First-principles data

We ran r2SCAN+rVV10 on tetragonal ZnIn2SnP4(102) in I-4 and found that its surface energy per unit area is 0.92 J/m².
When the (110) surface of Sn4TeS3 in Pmn21 is calculated with band alignment in G0W0 (on r2SCAN's bands), the ionization energy (G0W0) is 4.82 eV and the EA (G0W0, most stable surface) is 3.98 eV.
We ran r2SCAN+rVV10 on orthorhombic Mg2AsN3 in Cmc21 and found that its compression modulus is 143 GPa.
We ran r2SCAN+rVV10 on a neutral sulfur vacancy defect (Vac_S) in orthorhombic CuHg2InS4 in Pmn21 and found that its change in net spin moment caused by a single vacancy is 0.00 μ_B.
We ran r2SCAN+rVV10 on InVO4-V(110) and found that its surface energy per unit area is 1.17 J/m².
When orthorhombic Ni5ZnGa2 in Cmmm is calculated with r²SCAN, the shear modulus is 86 GPa and the E-modulus is 224 GPa.
When La3AsTe3 in P21/m is calculated with r2SCAN+rVV10, the compression modulus is 38 GPa.
We ran r2SCAN+rVV10 on rhombohedral TlNbF6(01-12) in R-3 and found that its semi-local DFT electron affinity (EA) is 4.14 eV and its depth of the valence band maximum below the vacuum level in semilocal DFT is 8.62 eV.
We ran r²SCAN on tetragonal PuMgSb2 in P4/nmm and found that its maximum magnetic moment on an individual atom is 5.27 μ_B, its saturation magnetisation μ_0M_s is 0.62 T, its magnitude of the spin polarisation P at the Fermi energy is 90 % and its magnetic energy difference ΔE = E_other − E_FM (lowest-energy other order) is 19 meV per magnetic atom.
When orthorhombic Sr7Mg16HgO24 in Fmm2 is calculated with PBE0, the calculated E_gap is 3.90 eV.
We ran r²SCAN on tetragonal V3W4Mo4 in I4/mmm and found that its shear modulus is 98 GPa and its E-modulus is 262 GPa.
We ran r²SCAN on the (112) surface of CuAu-I ordered InGaAs2 in P-4m2 and found that its surface energy per unit area is 0.61 J/m².
We ran r²SCAN on cubic Sr8Ga7 in P213 and found that its ΔE_f is -0.48 eV per atom.
We ran r²SCAN on orthorhombic LuRhGe in Pnma and found that its shear modulus is 65 GPa and its E-modulus is 169 GPa.
When a neutral zinc vacancy defect (Vac_Zn) in defect chalcopyrite ZnGa2Te4 is calculated with r²SCAN, the change in net spin moment caused by a single vacancy is 0.00 μ_B.
When pyrochlore Y2Mn2O7(211) is calculated with r²SCAN, the surface energy per unit area is 1.88 J/m².